Simulation summary

crystal	symmetry	method	remark	formation energy referenced to the R3 phases of Cu₂Ti₃TeP₆O₂₄ and Ag₂Ti₃TeP₆O₂₄ [meV per atom]
rhombohedral Ag1 Cu1 O24 P6 Te1 Ti3	R3	DFT-r2SCAN	doubtful: the cell and its end members may not have kept one structure	4.763